Calculated properties

When the removal of one surface atom as H2O(g) on α-SiO2(0001) (quartz, bare siloxane termination + 1.4 adsorbed HF per nm²) (1.44 nm² cell) is calculated with RPBE//r2SCAN+rVV10 (remark: not checked against measurements; a rebuilt layer, which a real surface needn't reach; an upper bound), the removal energy at the easiest site found, with any ligands taken from the surface is 4.71 eV.
We ran rev-vdW-DF2//r2SCAN+rVV10 on the removal of one surface atom as Ru(g) on bare RuAl(110) following chlorine adsorption, 4.0 × 10¹⁴ cm⁻² Cl added (1.00 nm² cell) (remark: not checked against measurements; an upper bound; r2SCAN+rVV10's magnetism here may be an artefact) and found that its removal energy at the easiest site found, with any ligands taken from the surface is 7.38 eV.
When the removal of one surface atom as H2O(g) on hydroxylated m-HfO2(-111) with singly coordinated and bridging OH at 2.3 and 2.3 per nm² respectively, after HCl adsorption of 6.1 per nm² (1.31 nm² cell) is calculated with r2SCAN+rVV10 (remark: not checked against measurements; an upper bound), the removal energy at the easiest site found, with any ligands taken from the surface is 0.89 eV.
We ran r2SCAN+rVV10 on the removal of one surface atom as SnF4(g) on hydroxylated rutile SnO2(110), with 4.7 terminal OH and 4.7 bridging OH per nm², after replacing 7.0 OH per nm² by F (1.29 nm² cell) (remark: not checked against measurements; an upper bound; sensitive to the slab's thickness) and found that its removal energy at the easiest site found, with any ligands taken from the surface is 7.64 eV.
We ran rev-vdW-DF2//r2SCAN+rVV10 on the removal of one surface atom as IrF(g) on initially clean Ir(111) after adsorption of 5.2 F atoms per nm² (0.76 nm² cell) (remark: not checked against measurements; an upper bound) and found that its removal energy at the easiest site found, with any ligands taken from the surface is 8.00 eV.
We ran r2SCAN+rVV10 on the removal of one surface atom as SiF(g) on Si0.5Ge0.5(100), with OH on each dimer's Si and H on its Ge, on alternate sides of the row, after replacing 3.3 OH per nm² by F (1.23 nm² cell) (remark: not checked against measurements; an upper bound; one random arrangement of the alloy) and found that its removal energy at the easiest site found, with any ligands taken from the surface is 5.71 eV.
When the removal of one surface atom as AlH3(g) on initially clean Al(111) after adsorption of 29.0 H atoms per nm² (0.83 nm² cell) is calculated with rev-vdW-DF2//r2SCAN+rVV10 (remark: not checked against measurements; a rebuilt layer, which a real surface needn't reach; an upper bound), the removal energy at the easiest site found, with any ligands taken from the surface is 1.97 eV.
When the removal of one surface atom as H2O(g) on HF-treated amorphous Al2O3 (bare before treatment, 14.4 HF/nm² adsorbed) (1.11 nm² cell) is calculated with rev-vdW-DF2//r2SCAN+rVV10 (remark: not checked against measurements; a rebuilt layer, which a real surface needn't reach; an upper bound; one patch of a glass that a learned potential made; the slab may be too thin), the removal energy at the easiest site found, with any ligands taken from the surface is 0.78 eV.
When the removal of one surface atom as MoF6(g) on monolayer MoS2, after replacing 5.7 S per nm² by F (1.40 nm² cell) is calculated with HSE06//r2SCAN+rVV10 (remark: not checked against measurements; a rebuilt layer, which a real surface needn't reach; an upper bound), the removal energy at the easiest site found, with any ligands taken from the surface is 13.34 eV.
When the removal of one surface atom as SiBr3(g) on clean p(2×2)-reconstructed Si(100) surface with asymmetric (buckled) dimers after uptake of 8.5 Br atoms/nm² (1.18 nm² cell) is calculated with RPBE//r2SCAN+rVV10 (remark: not checked against measurements; a rebuilt layer, which a real surface needn't reach; an upper bound), the removal energy at the easiest site found, with any ligands taken from the surface is 0.82 eV.
We ran rev-vdW-DF2//r2SCAN+rVV10 on the removal of one surface atom as AlCl3(g) on bare NiAl(110) following chlorine adsorption, 4.3 × 10¹⁴ cm⁻² Cl added (0.92 nm² cell) (remark: not checked against measurements; an upper bound) and found that its removal energy at the easiest site found, with any ligands taken from the surface is 2.07 eV.
When the removal of one surface atom as H2O(g) on HF-modified wurtzite ZnO(10-10) (8.9 molecules/nm² adsorbed on the clean surface) (1.34 nm² cell) is calculated with r2SCAN+rVV10 (remark: not checked against measurements; a rebuilt layer, which a real surface needn't reach; an upper bound), the removal energy at the easiest site found, with any ligands taken from the surface is 0.87 eV.
We ran RPBE//r2SCAN+rVV10 on the removal of one surface atom as CuO(g) on initially clean Cu(100) after adsorption of 23.7 O atoms per nm² (1.01 nm² cell) (remark: not checked against measurements; a rebuilt layer, which a real surface needn't reach; an upper bound; its electronic state is in doubt; r2SCAN+rVV10's magnetism here may be an artefact) and found that its removal energy at the easiest site found, with any ligands taken from the surface is 4.52 eV.
When the removal of one surface atom as NH3(g) on initially bare (10-10)-oriented GaN after a surface uptake of 3.0 × 10¹⁴ HCl/cm² (0.99 nm² cell) is calculated with rev-vdW-DF2//r2SCAN+rVV10 (remark: not checked against measurements; an upper bound), the removal energy at the easiest site found, with any ligands taken from the surface is 5.52 eV.
When the removal of one surface atom as NH3(g) on β-Si3N4(0001) (F: 6.0 nm⁻², NH: 6.0 nm⁻²) plus 5.3 adsorbed HF per nm² (1.50 nm² cell) is calculated with HSE06//r2SCAN+rVV10 (remark: not checked against measurements; a rebuilt layer, which a real surface needn't reach; an upper bound), the removal energy at the easiest site found, with any ligands taken from the surface is 0.69 eV.
We ran HSE06//r2SCAN+rVV10 on the removal of one surface atom as AsCl3(g) on initially bare GaAs(110), after adsorbing 4.4 Cl per nm² (1.35 nm² cell) (remark: not checked against measurements; a rebuilt layer, which a real surface needn't reach; an upper bound) and found that its removal energy at the easiest site found, with any ligands taken from the surface is 5.20 eV.
We ran r2SCAN+rVV10 on the removal of one surface atom as CO2(g) on O-covered diamond(100) at 23.7 O atoms/nm², starting from the clean (2×1) symmetric-dimer surface (1.01 nm² cell) (remark: not checked against measurements; a rebuilt layer, which a real surface needn't reach; an upper bound; r2SCAN+rVV10's magnetism here may be an artefact) and found that its removal energy at the easiest site found, with any ligands taken from the surface is 1.19 eV.
We ran rev-vdW-DF2//r2SCAN+rVV10 on the removal of one surface atom as CF4(g) on 4H-SiC(0001), with one H on each top Si atom, after adsorbing 4.1 HF per nm² (0.98 nm² cell) (remark: not checked against measurements; a rebuilt layer, which a real surface needn't reach; an upper bound; on the hexagonally stacked one of this polytype's two terraces) and found that its removal energy at the easiest site found, with any ligands taken from the surface is 10.20 eV.
When the removal of one surface atom as GeH4(g) on clean p(2×2)-reconstructed Ge(100) surface with asymmetric (buckled) dimers after uptake of 6.3 H atoms/nm² (1.28 nm² cell) is calculated with HSE06//r2SCAN+rVV10 (remark: not checked against measurements; an upper bound), the removal energy at the easiest site found, with any ligands taken from the surface is 4.22 eV.
When the removal of one surface atom as Mo(g) on initially clean Mo(110) after adsorption of 3.6 Cl atoms per nm² (0.84 nm² cell) is calculated with r2SCAN+rVV10 (remark: not checked against measurements; an upper bound), the removal energy at the easiest site found, with any ligands taken from the surface is 6.94 eV.
When the removal of one surface atom as ZrF4(g) on fluorinated monoclinic ZrO2(001) with a bridging F density of 7.5 nm⁻², after HF adsorption at 7.5 nm⁻² (1.07 nm² cell) is calculated with HSE06//r2SCAN+rVV10 (remark: not checked against measurements; a rebuilt layer, which a real surface needn't reach; an upper bound), the removal energy at the easiest site found, with any ligands taken from the surface is 2.90 eV.
When the removal of one surface atom as PtCl(g) on initially clean Pt(110) after adsorption of 6.9 Cl atoms per nm² (0.87 nm² cell) is calculated with RPBE//r2SCAN+rVV10 (remark: not checked against measurements; an upper bound), the removal energy at the easiest site found, with any ligands taken from the surface is 3.66 eV.
We ran RPBE//r2SCAN+rVV10 on the removal of one surface atom as AlCl3(g) on formerly bare AlN(10-10) after exchanging 2.2 N per nm² for Cl at 3 Cl per N (0.93 nm² cell) (remark: not checked against measurements; an upper bound) and found that its removal energy at the easiest site found, with any ligands taken from the surface is 3.49 eV.
When the removal of one surface atom as Ni(g) on initially clean Ni(111) after adsorption of 6.4 S atoms per nm² (0.62 nm² cell) is calculated with r2SCAN+rVV10 (remark: not checked against measurements; an upper bound; its electronic state is in doubt), the removal energy at the easiest site found, with any ligands taken from the surface is 5.66 eV.
We ran r2SCAN+rVV10 on the removal of one surface atom as ZnF2(g) on restructured amorphous InGaZnO4 surface bearing OH groups following uptake of 6.9 HF per nm² (1.16 nm² cell) (remark: not checked against measurements; a rebuilt layer, which a real surface needn't reach; an upper bound; one patch of a glass that a learned potential made) and found that its removal energy at the easiest site found, with any ligands taken from the surface is 3.43 eV.
When the removal of one surface atom as AgI(g) on initially clean Ag(111) after adsorption of 6.9 I atoms per nm² (0.86 nm² cell) is calculated with r2SCAN+rVV10 (remark: not checked against measurements; a rebuilt layer, which a real surface needn't reach; an upper bound), the removal energy at the easiest site found, with any ligands taken from the surface is 2.32 eV.
We ran rev-vdW-DF2//r2SCAN+rVV10 on the removal of one surface atom as In(g) on initially bare InP(110), after adsorbing 4.1 F per nm² (1.47 nm² cell) (remark: not checked against measurements; a rebuilt layer, which a real surface needn't reach; an upper bound) and found that its removal energy at the easiest site found, with any ligands taken from the surface is 4.47 eV.
When the removal of one surface atom as TiF4(g) on TiN(111), with a full layer of O in the places of the next N, after adsorbing 6.5 F per nm² (0.93 nm² cell) is calculated with r2SCAN+rVV10 (remark: not checked against measurements; a rebuilt layer, which a real surface needn't reach; an upper bound), the removal energy at the easiest site found, with any ligands taken from the surface is 1.70 eV.
We ran r2SCAN+rVV10 on the removal of one surface atom as GaF3(g) on rearranged clean β-Ga2O3(010) + 7.3 adsorbed HF per nm² (1.37 nm² cell) (remark: not checked against measurements; a rebuilt layer, which a real surface needn't reach; an upper bound) and found that its removal energy at the easiest site found, with any ligands taken from the surface is 4.51 eV.